derived from displacements and Berry phases for the dielectric response (r²SCAN) predicts that Ba3IrO6 in C2/m has a lowest IR-active phonon frequency of 92 cm-1.